{"formula": "hexagonal GaN", "case": "Cr_{Ga} center, charge -1, spin 2, about C3v symmetry, nucleus: N with 4 Ga at 1.93 to 1.96 Å, 4.95 Å from the atom with the most spin, mean of 6 alike", "xc": "DD-PBE0 on HSE06 geometries", "isotropic part of the nitrogen-14 hyperfine tensor [MHz]": 1.11, "axial part b of the ¹⁴N hyperfine interaction (A∥ = a_iso + 2b) [MHz]": 0.09, "¹⁴N quadrupole coupling constant e²qQ/h [MHz]": -0.30, "site spin magnetisation (Voronoi-cell integration) [electrons]": 0.005}
{"formula": "pristine Pt(111)", "case": "N atom (in N2; bonded to N, and to Pt of the surface) of reacted N2O (split into N2 (on Pt) and O (on Pt)), surface concentration Γ = 0.94 nm⁻²", "xc": "PBEsol ΔSCF on r²SCAN+rVV10 geometries", "remark": "other products may be lower", "EB(N 1s) (EF = 0, calibrated to one experimental line) [eV]": 400.73}
{"formula": "unmodified AlN (101̄0) surface", "case": "ordered monolayer of the phosphonic acid C6H2F5O3P (R-PO(OH)2 → RPO3H* + H*, R = pentafluorophenyl, H* on a surface anion)", "xc": "optB88-vdW on rev-vdW-DF2 geometries", "remark": "this kind of calculation missed its lab check; at one density or more, protons moved, so the layer isn't quite the equation's product; at one density or more, the molecules pull a cation off the surface, and may etch it", "grafting density σ with minimum energy per molecule (σ = 2.59, 3.24 or 4.32) [molecules/nm²]": 3.24}
{"formula": "a single Mg adatom on monolayer WSe2", "xc": "transition-state theory on PBEsol with r²SCAN+rVV10's prefactor", "remark": "the same calculation in r2SCAN+rVV10 missed its lab check on barriers; only a scale, as the barrier is under 3 kT", "site-to-site jump frequency per path along the easiest direction at 25 °C [s⁻¹]": 3.1e+11, "site-to-site jump frequency per path along the easiest direction at 100 °C [s⁻¹]": 5.1e+11, "site-to-site jump frequency per path along the easiest direction at 250 °C [s⁻¹]": 9.1e+11, "site-to-site jump frequency per path along the easiest direction at 400 °C [s⁻¹]": 1.3e+12}
{"formula": "interstitial hydrogen in amorphous indium gallium zinc oxide (In:Ga:Zn = 2:3:1)", "case": "number of atoms: 174, sample index: 5", "xc": "r²SCAN + transition-state theory", "remark": "a learned potential made the glass; not checked against measurements", "ratio of proton to deuteron diffusion coefficients at 100 °C": 3.3, "ratio of proton to deuteron diffusion coefficients at 200 °C": 2.3, "ratio of proton to deuteron diffusion coefficients at 300 °C": 1.9}
{"formula": "amorphous 1:1:2 indium-gallium-zinc oxide", "case": "O atom (bonded to 2 In and 1 Ga; 3.06 Å from the defect) at interstitial H (charge -1; as H on metal; nearest metals Zn at 1.7 Å, In at 2.0 Å, In at 2.8 Å, Zn at 3.1 Å and Ga at 3.4 Å)", "xc": "LAK on r²SCAN geometries", "remark": "such values missed their lab check; a learned potential made the glass; usually not the lowest form at this charge", "nuclear quadrupole coupling constant C_Q of ¹⁷O [MHz]": 4.77}
{"formula": "amorphous Si₃N₄ surface terminated with 4.3 NH₂ and 4.3 NH per nm²", "case": "etch step (*N)Si(OH)3 + H2O(g) + H2O(g) → *NH + H2O(g) + Si(OH)4(g) (H2O breaking the last Si-N back bond, with a second H2O as the proton's relay; once the site has reacted with 2 H2O), four-coordinate Si site, Si-O = 1.63/1.64/1.64 Å and Si-N = 1.71 Å in the initial state, 1.71 Å bond dissociates, 1.16 nm² periodic cell", "xc": "HSE06-D3(BJ)//r²SCAN+rVV10", "remark": "not checked against measurements; its edge-sharing tetrahedra may be unusually reactive; one patch of a glass that a learned potential made; one site of one small amorphous model; the surface is metastable, as it has a lower form", "ΔE (separated reactants → separated products) [eV]": 0.67, "ΔE (separated reactants → adsorbed products) [eV]": -1.08, "desorption energy E_des of both gas-phase products [eV]": 1.75}
{"formula": "reaction NiCl* → Ni* + Cl* on Ni/Si-terminated NiSi(010) (axes b < a < c)", "xc": "harmonic transition-state theory on optB88-vdW//rev-vdW-DF2", "remark": "the same calculation in rev-vdW-DF2 missed its lab check on barriers; the saddle has no imaginary mode on a rigid slab; the saddle is mainly another motion than the bond's breaking", "lg(k_fwd/s⁻¹) at 200 °C": 11.0, "lg(k_fwd/s⁻¹) at 300 °C": 11.3, "lg(k_fwd/s⁻¹) at 400 °C": 11.4, "log10 of the reverse reaction rate per site in s⁻¹ at unit coverages and 300 °C": 9.8}
{"formula": "zinc blende Al0.67Sc0.33N with Zn on 8.33% of the cation sites and Si on 8.33% of the cation sites", "case": "stress-free, one quasi-random Al24Sc16Si4Zn4N48 cell", "xc": "HSE06 on r²SCAN+rVV10 geometries", "remark": "not checked against measurements", "ΔE relative to wurtzite [meV per formula unit]": 78.0}
{"formula": "InGaZnO₄ with an amorphous structure", "case": "Ga atom (with a share of the trapped electrons; neighbours O at 1.91, 1.98 and 1.98 Å; nearest metal Ga at 2.54 Å; 1.79 Å from the defect) at an O vacancy holding one H (charge -1; as H on metal; the missing O was bonded to 1 In and 2 Ga; nearest metals Ga at 1.7 Å, Ga at 1.8 Å, In at 2.4 Å, Zn at 2.8 Å and Zn at 3.2 Å)", "xc": "r²SCAN", "remark": "a learned potential made the glass; metals trap two of the electrons, and in HSE06 such forms are almost never as stable as charge +1", "increase in s-electron count within the atomic sphere relative to the same atom without the defect": 0.14}
{"formula": "monoclinic ZrO₂:Al (P21/c), 12.5% cation-site substitution, compensating V_O on 3.12% of the O sites, dopants clustered on neighbouring sites", "case": "Zr₂₈Al₄O₆₂ supercell, zero stress", "xc": "HSE06 on r²SCAN+rVV10 geometries", "remark": "not checked against measurements", "theoretical bandgap (counting any defect levels) [eV]": 5.11}
{"formula": "Au", "sg": "Fm-3m", "case": "free-standing 0.71 nm thick (111) film, 3 atomic layers, with 6.8 Cl atoms/nm² adsorbed in an ordered layer on the top face", "xc": "r²SCAN", "vertical distance of chlorine above the slab's uppermost atom [angstrom]": 2.00, "smallest Cl adatom–Au nearest-neighbour separation [angstrom]": 2.51}